First-principles data

1. V2AlAs3 (I4/mmm): r2SCAN+rVV10 density 5.68 g/cm³, energy above competing phases 264 meV/atom, cohesive energy 4.18 eV/atom, states at Fermi level 0.23 per eV per atom
2. YW4B (Cm): DFT-r2SCAN density 14.28 g/cm³, energy above competing phases 70 meV/atom, cohesive energy 7.13 eV/atom, states at Fermi level 0.44 per eV per atom